We ran PBEsol on ZrGeO4 in No. 65 and found that its formation enthalpy is -2.56 eV per atom. When YInSe3 in No. 62 is calculated with LDA, the formation enthalpy is -1.17 eV per atom. We ran PET-OMat-S (machine-learned potential) on TaVSiC3 in P3m1 and found that its formation enthalpy is 0.05 eV per atom. We ran r2SCAN on PbSb2O6 in No. 12 and found that its formation enthalpy is -1.43 eV per atom. When Mg3CdTe2S2 in No. 35 is calculated with PET-MAD-S 1.6 (machine-learned potential), the formation enthalpy is -1.17 eV per atom. We ran TM on Cu4SiP in R-3m (remark: doubtful: the cell isn't fully relaxed) and found that its formation enthalpy is 0.01 eV per atom. When Hf2W3CN4 in No. 156 is calculated with AM05 (remark: doubtful: it includes the strain energy of another functional's geometry), the formation enthalpy is -0.93 eV per atom. We ran optB88-vdW on NaNbS3 in No. 38 (remark: doubtful: it includes the strain energy of another functional's geometry) and found that its formation enthalpy is -1.04 eV per atom. We ran HSE06 on IrCu3 in Pm-3m and found that its formation enthalpy is 0.16 eV per atom. We ran PET-OMat-S (machine-learned potential) on CuMgBi in C2/m and found that its formation enthalpy is 0.03 eV per atom. When PbCdSn2Se4 in C2/m is calculated with PET-OMat-S (machine-learned potential), the formation enthalpy is -0.47 eV per atom. We ran r2SCAN on NaMgTeI in No. 156 and found that its formation enthalpy is -1.28 eV per atom.